Simulation summary

Calculations on a pair made of a Cu interstitial and Sn on a lattice site in Si (charge 0, spin 1/2, about C2v symmetry, nucleus: Si with 3 Si at 2.34 to 2.37 Å, 1 Cu at 2.44 Å and 1 Sn at 2.59 Å, 2.44 Å from the atom with the most spin, mean of 2 alike) with DD-PBE0 on HSE06 geometries (remark: probably depends on the cell's size; the isotropic part lacks core polarization) yield an isotropic HFCC of ²⁹Si of -29.6 MHz and an anisotropic part b of the silicon-29 hyperfine interaction (where A∥ = a + 2b) of 0.24 MHz.
Calculations on GaAlAs2 (P-4m2) with Te on 6.25% of the As sites (1.4×10²¹ cm⁻³) (ordered alloy, periodic array of neutral dopants, at the undoped r2SCAN lattice, no spin-orbit coupling) with TASK on r²SCAN geometries (remark: not checked against measurements) yield a height of the zone-center valley above the bottom of the conduction band in the pure host of 0.159 eV, a change from undoped to doped in the band-edge-referenced energy of the conduction valley at k = 0 of -0.067 eV, a conduction valley energy at k = 0.94·M (from Γ) relative to the CBM in the undoped host of 0.352 eV and a doping-induced change in the separation from the CB minimum of the conduction valley at 0.94 along Γ→M of -0.048 eV.
With transition-state theory on rev-vdW-DF2//r²SCAN+rVV10, we obtain for the etch step HF(g) → F (on 1 Ti) + H (on 1 O), with the surface's Ti-F formed (HF splitting its H-F bond, starting over Ti and O) on fluorinated anatase TiO2(001) (F_term = 4.7 nm⁻²) (in-plane supercell area: 1.28 nm2) (remark: not checked against measurements) a log10 of the rate per vacant site in s⁻¹ for barrier crossing from the gas phase, 1 Torr and 250 °C of 4.8 and a log10 of the rate per vacant site in s⁻¹ for barrier crossing from the gas phase, 1 Torr and 600 °C of 4.2.
With ωB97M-V/C-PCM//B3LYP-D4, we obtain for the aqueous cleavage of the Hf-O bond of Hf(OH)3-OZr(OH)3 (a cluster model of doped or mixed HfO2) by HF2⁻ (3 further explicit waters, etchant at 1 mol/L, a path on which the metal first binds the new group) (remark: this method missed its lab check; the metal has fewer neighbors than in many solids, so may react far more easily than its film; the metal may hold too few waters; ωB97M-V's barriers on metals are below measured ones; forms with a further bridge, which can be much lower, were left out) an activation free energy at 25 °C (largest rise from the reactants or any earlier minimum) of 50.6 kJ/mol and a log₁₀(k_TST/s⁻¹) per bond (25 °C, [etchant] = 1 M) of 3.9.
With PBEsol on HSE06 geometries, we obtain for a pair made of a N self-interstitial and Si substituting for Al in AlN (charge +1, spin 1/2, about Cs symmetry, nucleus: Al with 4 N at 1.86 to 1.88 Å, 2.9 Å from the atom with the most spin) a ²⁷Al quadrupolar coupling constant of 6.49 MHz and a spin-up minus spin-down electron count in the atom's Voronoi cell of 0.001 electrons.
Calculations on an O atom (bonded to 2 In and 1 Zn; 3.01 Å from the defect) at an O vacancy holding one H (charge +1; as H on metal; the missing O was bonded to 1 In, 2 Ga and 1 Zn; nearest metals Ga at 1.8 Å, Zn at 2.2 Å, In at 2.4 Å, Ga at 3.1 Å and Zn at 3.5 Å) in amorphous multicomponent oxide with In, Ga and Zn cations in a mole ratio of 2:3:1 with DFT (r2SCAN) (remark: not checked against measurements; a learned potential made the glass; includes a lasting rearrangement of the glass; without the cell's charged background, about 0.2 eV higher per unit of positive charge; with the core hole its sign may differ) yield an O 1s binding energy shift in the initial-state approximation, relative to the O mean in the pristine film of -0.45 eV and an initial-state contribution to the O 1s binding energy shift, referenced to the same atom with no defect present of -0.32 eV.
Calculations on a regular Si-O bond near the interface of an amorphous SiO2 film on β-Ga2O3(-201) (1.7 Å into the amorphous SiO2 from interface 1, total charge 0, reaction: Si-O + H2 → Si-H + H-O) with HISS + transition-state theory with a kT/h prefactor (remark: one path at one site in one model; the bonds that change differ from those named; an end point may not be fully relaxed; more than one step, with one saddle converged; the reactants have a lower arrangement; not checked against measurements) yield a log10(kf/s⁻¹) with zero-point energy correction at 125 °C of -2.3 and a log10(kf/s⁻¹) with zero-point energy correction at 400 °C of 4.1.
With HSE06 on r²SCAN geometries, we obtain for an O atom (bonded to 2 Ga and 1 Zn; 2.90 Å from the defect) at an O vacancy (charge 0; the missing O was bonded to 1 In, 1 Ga and 1 Zn; nearest metals Ga at 1.6 Å, Zn at 1.8 Å, In at 2.5 Å, Zn at 3.2 Å and Ga at 3.3 Å) in amorphous multicomponent oxide with In, Ga and Zn cations in a mole ratio of 1:2:1 (remark: such values missed their lab check; a learned potential made the glass; the sign means little, as η is near 1) a ¹⁷O C_Q of -4.97 MHz.
With DFT (r2SCAN), we obtain for C diffusion along the Σ3 (110) twist grain boundary in bcc Mo (remark: this method missed its lab check) an E(substitutional C) − E(most stable C state there) of 1.95 eV and an energy of interstitial C above the most favourable C configuration there of 0.00 eV.
With r²SCAN-D4//ωB97X-D3(BJ), we obtain for gaseous Co(vtms)(CO)(NO) (name: carbonyl(nitrosyl)(vinyltrimethylsilane)cobalt) (remark: not checked against measurements; the double hybrid and the other functionals disagree) a vertical first electron affinity of 1.01 eV and an adiabatic electron affinity (AEA) of 1.24 eV.
With DD-r²SCAN, we obtain for Re substituting for Sn in tetragonal rutile SnO2 (lowest-energy configuration for each charge state) (remark: not checked against measurements) a defect relaxation volume for q = 0 of -1.6 Å³.
Calculations on antimony substituting for Si at the coincidence-matched interface of Si-terminated CoSi2(111) and two sheets of graphene (1 solute per 1.10 nm², 3:7 surface-cell coincidence, twist 10.9°, graphene strain 0.1% and 0.1%) with rev-vdW-DF2 (remark: the same calculation in r2SCAN missed its lab check; an idealized interface, with no sites tried inside the graphene) yield a Rice-Wang change in work of separation per solute atom, solute on the CoSi2 fracture surface (negative if embrittling) of -0.16 eV.
Calculations on a surface Ti atom (bonded to 6 Si, and to C of the adsorbate; 0.1 Å above the adsorbate-free surface's top heavy atom) beside reacted Mo(CO)6 (split into C6MoO5 (on Si and Ti) and O (on Si and Ti)) on bare (001) surface of C54-TiSi2 (coverage 0.64 × 10¹⁴ cm⁻²) with PBEsol ΔSCF on r²SCAN+rVV10 geometries (remark: its lab check passed, but had no case like this; the thin slab distorts; the surface is metastable, as it has a lower form; other products may be lower) yield a ΔEB(Ti 2p3/2) relative to the substrate line of 0.66 eV.
With unimolecular rate theory on CCSD(T)//PBE0-D3(BJ), we obtain for gaseous Ir(Me-amd)(CO)2 (10 Pa in 100 Pa of N2, Me-amd: N,N'-dimethylacetamidinate) (remark: the same calculation in ωB97M-V missed its lab check on main-group rates) a log10 of the upper limit to the total single-step unimolecular decomposition rate in s⁻¹ at 400 °C of -2.5.
With DFT (r2SCAN), we obtain for Fe substituting for Zr in HfZrO4 (space group P-1, no. 2) (ordered alloy) (remark: this charge state isn't settled) a Q_Bader(Fe), q = +3 of 1.91 e, a Q_Bader(Fe), q = +1 of 1.97 e, a Q_Bader(Fe), q = 0 of 1.92 e, a Q_Bader(Fe), q = -1 of 1.87 e and a Q_Bader(Fe), q = -2 of 1.48 e.
With DFT (r2SCAN), we obtain for a Ga atom (bonded to 5 O; 3.68 Å from the defect) at an O vacancy (charge 0; the missing O was bonded to 2 In and 1 Ga; nearest metals In at 1.5 Å, In at 1.8 Å, Ga at 2.2 Å, In at 3.6 Å and Ga at 3.7 Å) in amorphous multicomponent oxide with In, Ga and Zn cations in a mole ratio of 3:2:1 (remark: such values missed their lab check; a learned potential made the glass; the structure isn't a minimum in HSE06) a quadrupole interaction constant C_Q of the ⁷¹Ga nucleus of 17.7 MHz and a quadrupole asymmetry parameter η of 0.72.